Relaxed structures from a DFT study of gaseous IrCp(CO)(NCMe); name: (acetonitrile)(carbonyl)(cyclopentadienyl)iridium

They can include metastable forms and fragments. An ion may have rearranged or come apart. Learned potentials proposed many of the starting structures.

The neutral form of IrCp(CO)(NCMe) (8 C, 8 H, 1 Ir, 1 N and 1 O atoms, singlet), relaxed in ωB97X-D3(BJ):
19
pbc="F F F"
Ir -0.065 -0.075 -0.638
C -1.013 -1.3 0.979
C -1.11 -1.957 -0.298
C 0.216 -2.344 -0.722
C 1.122 -1.844 0.243
C 0.377 -1.195 1.284
H -1.843 -0.956 1.594
H -2.037 -2.216 -0.808
H 0.469 -2.895 -1.625
H 2.209 -1.906 0.189
H 0.806 -0.729 2.171
C -1.039 0.677 -2.008
O -1.659 1.143 -2.859
C 0.397 2.914 0.726
C 0.725 1.763 -0.15
N 1.544 1.325 -0.927
H -0.546 3.37 0.391
H 1.202 3.663 0.7
H 0.248 2.563 1.758

The cation of IrCp(CO)(NCMe) (8 C, 8 H, 1 Ir, 1 N and 1 O atoms, charge +1, doublet), relaxed in ωB97X-D3(BJ):
19
pbc="F F F"
Ir -0.268 -0.394 -0.571
C -1.193 -1.828 0.879
C -1.201 -2.353 -0.452
C 0.166 -2.504 -0.882
C 1.017 -2.068 0.18
C 0.173 -1.597 1.239
H -2.07 -1.598 1.484
H -2.085 -2.632 -1.025
H 0.493 -2.913 -1.838
H 2.106 -2.051 0.165
H 0.518 -1.181 2.186
C -0.781 0.173 -2.317
O -1.099 0.441 -3.374
C 0.821 3.872 0.877
C 0.475 2.53 0.423
N 0.204 1.478 0.062
H 0.02 4.57 0.591
H 1.764 4.183 0.404
H 0.938 3.872 1.97

The anion of IrCp(CO)(NCMe) (8 C, 8 H, 1 Ir, 1 N and 1 O atoms, charge -1, doublet), relaxed in ωB97X-D3(BJ):
19
pbc="F F F"
Ir -0.328 -0.028 -0.248
C -0.771 -1.777 1.242
C -1.155 -2.148 -0.088
C 0.03 -2.205 -0.903
C 1.137 -1.828 -0.096
C 0.629 -1.523 1.214
H -1.432 -1.666 2.1
H -2.163 -2.402 -0.415
H 0.068 -2.487 -1.955
H 2.176 -1.745 -0.413
H 1.226 -1.151 2.046
C -1.368 1.022 -1.274
O -2.051 1.702 -1.948
C 0.463 3.031 -0.12
C 0.74 1.615 0.395
N 1.653 1.464 1.231
H 0.571 3.053 -1.215
H 1.151 3.764 0.334
H -0.576 3.31 0.112

The anion of Ir(CO)(NCMe) (3 C, 3 H, 1 Ir, 1 N and 1 O atoms, charge -1, singlet), relaxed in ωB97X-D3(BJ):
9
pbc="F F F"
Ir -0.559 1.574 -0.619
C -2.143 1.558 0.24
O -3.147 1.448 0.844
C 0.914 -1.164 0.189
C 0.753 0.152 -0.493
N 1.361 0.904 -1.257
H 0.845 -1.023 1.27
H 1.876 -1.621 -0.063
H 0.101 -1.828 -0.11
